{"formula": "Rh(111) (clean surface)", "case": "Si atom (bonded to 4 O) of intact adsorbed Si(OEt)4, surface coverage 1.01 nm⁻²", "xc": "r2SCAN ΔSCF on r2SCAN+rVV10 geometries", "remark": "not checked against measurements; the hole is probably overscreened in this small cell", "core-level Si 2p3/2 binding-energy shift (relative to Si bonded to 4 O in gaseous Si(OEt)4, after adding the adsorbate-free surface's work function) [eV]": 0.89, "final-state (screening) part of the Si 2p3/2 shift (relative to Si bonded to 4 O in gaseous Si(OEt)4, after adding the adsorbate-free surface's work function) [eV]": -1.83}
{"formula": "(NH₂ + H)/Si(100)-(2×1) (one pair per dimer, all NH₂ on one side of the row)", "case": "Si atom (in ClH2Si; bonded to 2 H and Cl, and to N of the surface) of reacted SiH2Cl2 (split into ClH4NSi (with NH2 from the slab, with no bond to the surface) and Cl (on Si)), surface coverage 0.85 nm⁻²", "xc": "HSE06 ΔSCF on r2SCAN+rVV10 geometries", "remark": "not checked against measurements; other products may be lower", "core-level Si 2p3/2 binding-energy shift (relative to Si bonded to 2 H and 2 Cl in gaseous SiH2Cl2) [eV]": -2.66}
{"formula": "Ir(111) (clean surface)", "case": "Si atom (bonded to H and 3 N) of intact adsorbed SiH(NMe2)3, surface coverage 0.98 nm⁻²", "xc": "RPBE ΔSCF on r2SCAN+rVV10 geometries", "remark": "not checked against measurements; at best metastable, as a reacted form is lower", "core-level Si 2p3/2 binding-energy shift (relative to Si bonded to H and 3 N in gaseous SiH(NMe2)3, after adding the adsorbate-free surface's work function) [eV]": 0.40}
{"formula": "NH₂/NH-terminated β-Si₃N₄(101̄0) with 4.5 NH₂ nm⁻² and 4.5 NH nm⁻²", "case": "Si atom (in C3H9Si; bonded to 3 C, and to N of the surface) of the adsorbed product of the step N-H* + SiMe3(NMe2) → N-SiMe3* + HNMe2, surface coverage 0.76 nm⁻²", "xc": "PBEsol ΔSCF on r2SCAN+rVV10 geometries", "remark": "not checked against measurements; the product may have lower forms", "core-level Si 2p3/2 binding-energy shift (relative to Si bonded to N and 3 C in gaseous SiMe3(NMe2)) [eV]": -0.83}
{"formula": "am-SiO₂ with a surface OH concentration of 4.1 per nm²", "case": "Si atom (in C2H6NSi; bonded to H, N and C, and to O of the surface) of the adsorbed product of the step O-SiH(NMe2)2* → O-SiH(NMeCH2)* + HNMe2 (earlier: SiH(NMe2)3 binds at O-H and loses NMe2 as HNMe2), surface coverage 0.69 nm⁻²", "xc": "r2SCAN ΔSCF on r2SCAN+rVV10 geometries", "remark": "not checked against measurements; one small patch, and a learned potential made the glass; the surface is metastable, as it has a lower form; the product may have lower forms", "core-level Si 2p3/2 binding-energy shift (relative to Si bonded to H and 3 N in gaseous SiH(NMe2)3) [eV]": 1.54, "initial-state part of the Si 2p3/2 shift (relative to Si bonded to H and 3 N in gaseous SiH(NMe2)3) [eV]": 1.94, "final-state (screening) part of the Si 2p3/2 shift (relative to Si bonded to H and 3 N in gaseous SiH(NMe2)3) [eV]": -0.40}
{"formula": "Pd(111) (clean surface)", "case": "Si atom (in C3H9Si; bonded to 3 C, and to Pd of the surface) of the adsorbed product of the step SiMe3(NMe2) → SiMe3* + NMe2*, surface coverage 0.95 nm⁻²", "xc": "r2SCAN ΔSCF on r2SCAN+rVV10 geometries", "remark": "not checked against measurements; the product may have lower forms", "core-level Si 2p3/2 binding-energy shift (relative to Si bonded to N and 3 C in gaseous SiMe3(NMe2), after adding the adsorbate-free surface's work function) [eV]": -1.32, "initial-state part of the Si 2p3/2 shift (relative to Si bonded to N and 3 C in gaseous SiMe3(NMe2), after adding the adsorbate-free surface's work function) [eV]": 1.34, "final-state (screening) part of the Si 2p3/2 shift (relative to Si bonded to N and 3 C in gaseous SiMe3(NMe2), after adding the adsorbate-free surface's work function) [eV]": -2.66}
{"formula": "bare Ru(0001)", "case": "Si atom (bonded to O and 3 C) of intact adsorbed SiMe3(OH), coverage 0.99 per nm²", "xc": "r2SCAN ΔSCF on r2SCAN+rVV10 geometries", "remark": "not checked against measurements; the hole is probably overscreened in this small cell", "core-level Si 2p3/2 binding-energy shift (relative to Si bonded to O and 3 C in gaseous SiMe3(OH), after adding the adsorbate-free surface's work function) [eV]": -0.17, "final-state (screening) part of the Si 2p3/2 shift (relative to Si bonded to O and 3 C in gaseous SiMe3(OH), after adding the adsorbate-free surface's work function) [eV]": -1.80}
{"formula": "bare NiSi(010), in the setting Pnma, whose b is the shortest axis", "case": "Si atom (in I2Si; bonded to 2 I, and to 2 Si of the surface) of reacted SiI4 (split into I2Si (on Ni and Si) and 2 × I (on Ni and Si)), coverage 0.89 per nm²", "xc": "RPBE ΔSCF on r2SCAN+rVV10 geometries", "remark": "not checked against measurements; the thin slab distorts; the surface is metastable, as it has a lower form; other products may be lower", "core-level Si 2p3/2 binding-energy shift (relative to Si bonded to 4 I in gaseous SiI4, after adding the adsorbate-free surface's work function) [eV]": -3.83}